the gas-phase reaction YCl2(SH) → YCl2 + SH was studied in PBE0-D3(BJ), where its d(Y-S) to the leaving ligand in the reactant equals 2.533 Å, its total Wiberg-Mayer bond index to the leaving ligand equals 1.02, its relaxed stretching force constant of the bond being broken equals 161 N/m, its net charge on the dissociating ligand in the undissociated reactant from Bader analysis equals -0.66 e and its electronic dissociation energy with fragments kept at their geometries in the reactant equals 393 kJ mol⁻¹.